[RPBE + Boltzmann transport with electron-phonon scattering] tetragonal AuHf₂ (space group I4/mmm) (remark: the same calculation in r2SCAN missed its lab check on Hall coefficients for a constant mean free path): ordinary RH (B ∥ a, B → 0, 295 K) = 16.6 ×10⁻¹⁰ m³/C, ordinary weak-field Hall coefficient at 295 K with the field along the c axis (negative for electron-like carriers) = 3.11 ×10⁻¹⁰ m³/C, direction-averaged ordinary low-field Hall coefficient RH at 295 K (negative for electrons) = 12.1 ×10⁻¹⁰ m³/C, Hall mobility μH limited by electron-phonon scattering (T = 295 K, from orientationally averaged quantities) = 53 cm²/Vs
[DD-PBE0] interstitial H in amorphous InGaZnO4 of low density (5.53 g/cm³), Fermi level at the conduction band minimum, against ½H2 (remark: a learned potential made the glass; not checked against measurements): formation energy spread (1σ) over sites at charge +1 = 0.26 eV, site-to-site standard deviation of the defect formation energy (q = -1, hydride only for q = -1) = 0.31 eV
[r²SCAN+rVV10] O₃/H(1 ML, fcc)/Ru(0001), coverage 0.99 per nm², reacted: split into O2H2 (with H2 from the surface, on Ru) and O (on Ru), 1 O-O bond opened (remark: not checked against measurements; other products may be lower): ΔE_ads, reactive, from the gas phase (exothermic < 0) = -5.11 eV
[ωB97M-V//ωB97X-D3(BJ)] gas-phase dissociative electron attachment e⁻ + MoCl2(NMe2) → MoCl2 + NMe2⁻ (remark: not checked against measurements): thermodynamic threshold energy at 0 K = 2.85 eV
[DD-RSH-CAM] α-Al₂O₃ (space group R-3c), Au interstitial (Auᵢ) (remark: this charge state isn't settled): nearest-neighbour Au–Al distance, charge state -5 = 2.22 Å
[optB88-vdW//rev-vdW-DF2] C₂H₅* decomposition to CH₃* + CH₂* on an Si-terminated PtSi(011) slab with axes labelled so that b < a < c (remark: the same calculation in rev-vdW-DF2 missed its lab check): transition-state energy relative to the adsorbed reactant = 2.63 eV
[transition-state theory on ωB97M(2)//PBE0-D3(BJ)] gas-phase reaction ZrCp(NMe2)3 + NH3 → ZrCp(NH2)(NMe2)2 + HNMe2 (remark: not checked against measurements; the barrier from the reactants' complex may be much higher): log10 of the rate per molecule in s⁻¹ at a co-reactant partial pressure of 100 Pa and 200 °C = -1.8, log10 of the rate per molecule in s⁻¹ at a co-reactant partial pressure of 100 Pa and 300 °C = -1.1, log10 of the rate per molecule in s⁻¹ at a co-reactant partial pressure of 100 Pa and 400 °C = -0.7
[optB88-vdW//rev-vdW-DF2] dissociation of adsorbed MoO₂Cl into MoO₂* and Cl* on Si-terminated Mo₅Si₃(110) (remark: the same calculation in rev-vdW-DF2 missed its lab check; the saddle is mainly another motion than the bond's breaking): transition-state energy relative to the adsorbed reactant = 0.68 eV
[DFT (LDA)] polar orthorhombic (Pca21) HfO2 with Ba on 3.12% of the cation sites and compensating vacancies on 1.56% of the O sites, (111) film at -2% biaxial strain, one quasi-random Hf31BaO63 cell, single domain, axis 1 the long one and 3 along the polarization as counted from fluorite (remark: not checked against measurements): elastic stiffness C44 = 96 GPa, elastic stiffness C55 = 103 GPa, elastic stiffness C66 = 137 GPa
[RPBE] CO adsorbed on Ir(111), with a quarter layer of O in fcc hollows (2×2), coverage 0.98 per nm², intact (remark: not checked against measurements): binding energy to the surface (negative if bound) = -1.75 eV
[PBE0-D3(BJ)//ωB97X-D3(BJ)] gas-phase dissociative ionization e⁻ + SiH3CH2SiH2Me → SiH3CHSiH2CH3⁺ (rearranged) + H + 2 e⁻, parent molecule: 1,3-disilabutane (remark: not checked against measurements): thermodynamic threshold energy at 0 K = 9.96 eV
[DFT-HSE06] monoclinic ZrO2 (space group P21/c), Cl on O's site next to a vacancy of O, charge -2, spin 1/2, on the O site with 4 Zr at a mean 2.21 Å and the O site with 3 Zr at a mean 2.09 Å, about C1 symmetry, nucleus: Zr with 6 O at 2.06 to 2.26 Å, 3.47 Å from the atom with the most spin (remark: not checked against measurements): quadrupole interaction constant eQV_zz/h for zirconium-91 = -37.9 MHz, asymmetry parameter of the electric-field-gradient (EFG) tensor = 0.23
[HSE06 ΔSCF on r²SCAN+rVV10 geometries] clean (110)-oriented InP surface, surface P atom (bonded to H and 3 In; 0.4 Å below the adsorbate-free surface's top heavy atom) beside reacted HBr (split into Br (on In) and H (on P)), coverage 0.68 per nm² (remark: its lab check passed, but had no case like this; other products may be lower): P 2p3/2 core ionization energy (relative to the vacuum level of the surface with no adsorbate, calibrated using one experimental peak) = 134.21 eV, XPS chemical shift of P 2p3/2 from the substrate component = 0.87 eV
[DFT-PBEsol] polar o-ZrO₂ with 6.25% of the cations replaced by Co and 3.12% of the O sites left vacant as compensation, stress-free, one quasi-random Zr30Co2O62 cell (remark: not checked against measurements): a-axis lattice constant = 5.240 Å, lattice parameter b = 5.045 Å, unit-cell parameter c = 5.089 Å
[DFT-HSE06] bixbyite In₂O₃, C–vacancy pair moving on the O sublattice, path: the lowest for long-range travel, charge 0 (remark: depends on the cell's size; not checked against measurements): barrier height for migration = 2.03 eV
[HSE06-D3(BJ)//r²SCAN+rVV10] amorphous SiO2 with 4.1 Si-CH3 per nm², etch step (*O)3Si(CH3) + HF(g) + H2O(g) → (*O)3SiF + CH4(g) + H2O(g) (HF replacing CH3, with H2O as the proton's relay), at a site where one Si atom starts bonded to O at 1.62, O at 1.64, O at 1.67, C at 1.85 Å, 1.45 nm² cell (remark: r2SCAN+rVV10 missed its lab check on barriers; a lower path may exist; may include the release of crowding strain; one patch of a glass that a learned potential made; one site of one small amorphous model): forward activation barrier starting from the adsorbed reactant = 2.42 eV, transition state energy with respect to the separated reactants = 1.46 eV, activation energy of the reverse reaction, measured from the adsorbed products = 3.41 eV
[r²SCAN with semicore states] amorphous 2:1:1 indium-gallium-zinc oxide, Zn atom (bonded to 5 O at 1.93 to 2.45 Å), defect-free, quenched sample 4 (remark: such values missed their lab check; a learned potential made the glass): zinc-67 quadrupolar coupling C_Q = -21.9 MHz
[transition-state theory on rev-vdW-DF2//r²SCAN+rVV10] amorphous TiO2 with 4.1 OH per nm², reaction C4H10O3P* + H2 → BuPO3H2 + H* at a full inhibitor layer of butylphosphonic acid (bound by BuPO3H2 + OH* → PC4H10O3* + H2O; 3.4 per nm²), 1.46 nm² cell, gas at 10 Pa (remark: r2SCAN+rVV10 missed its lab check on layers' densities and losses; a lower path may exist; no saddle was found; one patch of a glass that a learned potential made; the loss may only thin the layer): common logarithm of the net per-site reaction rate in s⁻¹ at 150 °C, competition from other reactions ignored = -27.8, common logarithm of the net per-site reaction rate in s⁻¹ at 250 °C, competition from other reactions ignored = -20.5, common logarithm of the net per-site reaction rate in s⁻¹ at 350 °C, competition from other reactions ignored = -15.5, common logarithm of the net per-site reaction rate in s⁻¹ at 450 °C, competition from other reactions ignored = -12.0
[r²SCAN+rVV10] clean C54-TiSi₂(001), inhibitor layer of aniline (bound by aniline → C6H6N* + H*), 1.57 nm² cell (remark: this method missed its lab check on layers' densities and losses; the full layer is bonded otherwise than a lone molecule; the slab has a lower form): saturated surface coverage, with filling stopped when sites run out or the energy gain per further molecule is more than 1.0 eV below that of the first = 4.5 molecules per nm²
[LAK] interstitial O atom in a stack of amorphous Al₂O₃ between two Mo(110) electrodes, with 6.2 excess O atoms per nm², 3.5 Å from the electrode's outer plane at interface 1, in the amorphous Al2O3, 8.9×10¹³ per cm² (remark: one site in one model; the defect moves or rebonds away from this site; only its sign was checked against measurements): electron Schottky barrier shift (positive if the effective work function rises) = 0.33 eV
[DFT-PBEsol] alpha-Co, substitutional Li atom (Li_Co) (remark: the same calculation in RPBE missed its lab check): algebraically smallest eigenvalue of Pij, the elastic dipole tensor (positive if the crystal expands) = -0.1 eV, second-largest principal component of the elastic dipole tensor (positive if the defect expands the lattice) = -0.1 eV, elastic dipole tensor, max. principal value (> 0 for expansion) = 0.6 eV
[LC-ωPBE-D3(BJ)/SMD//B3LYP-D4] cleavage of the Si–O bond by HF in water for the SiF₃-OGe(OH)₃ cluster model of oxidized SiGe, 3 further explicit waters, etchant at 1 mol/L, associative path (remark: this method missed its lab check; in ωB97M-V/SMD it lies below a neighboring minimum, so is no barrier from that side): Gibbs free energy of the fourth transition state (H transfer) relative to the separated reactants at 25 °C = 9.9 kJ mol⁻¹
[B2GP-PLYP-D3(BJ)//ωB97X-D3(BJ)] gas-phase dissociative ionization e⁻ + BMe2(NMe2) → BMe2 + NMe2⁺ + 2 e⁻ (remark: not checked against measurements; a ground state's spin is unsure; the ion is taken intact, though it has a lower isomer): thermodynamic threshold energy at 0 K = 14.04 eV
[DFT-PBEsol] diamond cubic Si (space group Fd-3m), substitutional I atom (I_Si), charge +1 (remark: rough, as its electronic state depends on the k-points): on-site force constant of I along the softest direction = 3.2 eV/Å², intermediate principal value of the onsite force-constant tensor Φii of the iodine atom = 3.2 eV/Å², on-site force constant of I along the stiffest direction = 4.0 eV/Å²